{"formula": "ordered CsCd0.5Hg0.5Cl3", "sg": "Fm-3m", "xc": "GGA-PBE", "remark": "doubtful: the cell and its end members may not have kept one structure", "mixing enthalpy with respect to Pm-3m CsCdCl3 and Pm-3m CsHgCl3 [meV/atom]": 4.042}